Computed values

MgAg14Au (Amm2, No. 38)
functional: r2SCAN meta-GGA
states at the Fermi level: 0.26 per eV per atom